Simulation summary

Crystal	Symmetry	Method	Result
AgGdSe2	I41md	r²SCAN	maximum magnetic moment on an individual atom 6.98 μB; saturation magnetic polarisation Js 0.00 T; energetic preference for ferromagnetism over the lowest-lying alternative ordering -5 meV per magnetic atom
Fe7As	Im-3m	r²SCAN	maximum magnetic moment on an individual atom 2.86 μB; saturation magnetic polarisation Js 2.25 T; absolute spin polarisation at the Fermi level 22 %; energetic preference for ferromagnetism over the lowest-lying alternative ordering 144 meV per magnetic atom
Rb2AgRuBr6	P-3m1	r²SCAN	maximum magnetic moment on an individual atom 0.77 μB; saturation magnetic polarisation Js 0.00 T; energetic preference for ferromagnetism over the lowest-lying alternative ordering -2 meV per magnetic atom
Tl2MnI4	Cmmm	r2SCAN+U+rVV10	maximum magnetic moment on an individual atom 4.65 μB; saturation magnetic polarisation Js 0.00 T; energetic preference for ferromagnetism over the lowest-lying alternative ordering -1 meV per magnetic atom
KVP2S7	C2	PBE	maximum magnetic moment on an individual atom 1.57 μB; saturation magnetic polarisation Js 0.00 T; energetic preference for ferromagnetism over the lowest-lying alternative ordering -5 meV per magnetic atom
SrLaCuO4	I4mm	HSE06	maximum magnetic moment on an individual atom 0.99 μB; saturation magnetic polarisation Js 0.00 T; energetic preference for ferromagnetism over the lowest-lying alternative ordering -454 meV per magnetic atom
CsRbTc2Cl6	Fm-3m	r2SCAN+rVV10	maximum magnetic moment on an individual atom 3.54 μB; saturation magnetic polarisation Js 0.00 T; energetic preference for ferromagnetism over the lowest-lying alternative ordering -295 meV per magnetic atom
Li2NiCoO4	Imma	r2SCAN+U	maximum magnetic moment on an individual atom 1.02 μB